Calculated properties

r2SCAN + transition-state theory with a kT/h prefactor predicts that an unsaturated bond on a Ga atom bonded to three N atoms, close to the interface of SiO$_{2}$ on the polar faces of GaN (0.7 Å into the GaN from interface 1, the Ga face, (0001), of GaN against SiO2, total charge 0, reaction: Ga-H + HF → Ga-F + H2) (remark: one path at one site in one model; the H2 is bound to the site; an end point may not be fully relaxed; more than one step, with one saddle converged; not checked against measurements) has a log10 of the zero-point-corrected forward rate per second (at 125 °C) of 9.5 and a log10 of the zero-point-corrected forward rate per second (at 400 °C) of 11.1.